{"compound": "the fcc Rh(111) / about 10 Å of melt-quenched TiN / fcc Rh(111) junction", "system": "mean of 3 small samples, listed from the bottom up, close-packed rows parallel, the two leads twinned", "method": "r²SCAN", "remark": "this method missed its lab check; a learned potential made the glass; the film is partly ordered; it has moments that may be an artifact", "W_sep (rigid) at the weakest rigid cut [J m-2]": 3.43, "relaxed W_sep at the weakest rigid cut [J m-2]": 2.55}
{"compound": "vacant O site near the boundary between non-crystalline HfO2 and non-crystalline In3GaZn2O8", "system": "0.0 Å into the amorphous HfO2 from interface 2, total charge 0, reaction: the O vacancy + H2 → 2 H on its cations", "method": "RPBE + transition-state theory with a kT/h prefactor", "remark": "one path at one site in one model; may include a change elsewhere in the stack; an end point may not be fully relaxed; not checked against measurements", "log10 of the ZPE-corrected reverse rate constant in s⁻¹ at 125 °C": 8.7, "log10 of the ZPE-corrected reverse rate constant in s⁻¹ at 400 °C": 10.7}
{"compound": "OH/NH-covered β-Si3N4(0001), with 6.0 OH nm⁻² and 6.0 NH nm⁻²", "system": "reaction O-H* + Ru(EtCp)(dmpd) → O-Ru(EtCp)* + Hdmpd (Ru(EtCp)(dmpd) = (2,4-dimethylpentadienyl)(ethylcyclopentadienyl)ruthenium), 1.50 nm² cell", "method": "HSE06-D3(BJ)//r2SCAN+rVV10", "remark": "not checked against measurements; the slab has a lower form", "energy change of reaction from isolated reactants to adsorbed products [eV]": -0.31, "overall reaction energy, separated reactants to separated products [eV]": 1.17, "gaseous product desorption energy [eV]": 1.48}
{"compound": "one Ar atom on free-standing monolayer h-BN with a single B vacancy", "system": "at the transition state for passing through", "method": "r2SCAN+rVV10", "absolute height relative to the sheet midplane [Å]": 0.07, "in-plane radial distance r from the defect center [Å]": 0.13, "partial charge on Ar (Bader) [e]": 0.14, "shortest guest–sheet Ar–N distance [Å]": 2.18, "shortest guest–sheet Ar–B distance [Å]": 2.56, "hole enlargement (displacement away from the guest in the sheet plane, averaged over the nearest atoms) [Å]": 0.17}
{"compound": "aqueous reaction of water with the GaAs model cluster Ga(OH)2(H2O)-AsH2 that breaks the Ga–As bond", "system": "1 further explicit water, in pure water, hydrolysis", "method": "ωB97M-V/SMD//B3LYP-D4", "remark": "this method missed its lab check; includes the metal's uptake of water; the metal may hold too few waters", "electronic complexation energy (reactant complex minus separated reactants) [kJ mol⁻¹]": -45.3, "electronic energy of the first transition state relative to the separated reactants (3 H transfers) [kJ/mol]": 45.7, "electronic energy of the intermediate relative to the separated reactants (with the bond whole and no new group other than water on the metal) [kJ/mol]": -11.2, "electronic energy of the second transition state relative to the separated reactants (Ga-O forms and Ga-As breaks) [kJ/mol]": 16.8, "product complex (PC) electronic energy relative to infinitely separated reactants [kJ mol⁻¹]": -20.8}
{"compound": "wurtzite GaN with Mg on 33.3% of the cation sites and Nb on 16.7% of the cation sites", "system": "stress-free, one quasi-random Ga24Mg16Nb8N48 cell, single domain", "method": "GGA-PBEsol", "remark": "not checked against measurements", "C11 [GPa]": 243, "C12 [GPa]": 115, "C13 [GPa]": 96, "C33 [GPa]": 186, "C44 [GPa]": 67}
{"compound": "vacuum-separated HfO2 (100) slab containing 6 cation planes and constructed from the antipolar orthorhombic structure (space group Pbca)", "system": "indexed on a 10.0 × 5.2 × 5.0 Å cell, at -3% biaxial strain, bare", "method": "r2SCAN+rVV10", "remark": "not checked against measurements; it may have no barrier to the lower form; only metastable", "effective coordination number (ECN) in cation layer 1 from the surface, top and bottom averaged": 5.0, "effective coordination number (ECN) in cation layer 2 from the surface, top and bottom averaged": 6.0, "effective coordination number (ECN) in cation layer 3 from the surface, top and bottom averaged": 6.9}
{"compound": "Si0.5Ge0.5(100)-2×1 with one H per dimer atom, post-adsorption of 2.4 HCl/nm²", "system": "1.23 nm² cell", "method": "r2SCAN+rVV10", "remark": "a rebuilt layer, which a real surface needn't reach; from a provisional projection; one random arrangement of the alloy", "mean ICOHP of the intact back bonds to Ge, Si before the modification (surface Ge bonded to 1 H of the added atoms) [eV]": -5.26, "mean ICOHP of the intact back bonds to Ge, Si after the modification (surface Ge bonded to 1 H of the added atoms) [eV]": -5.40}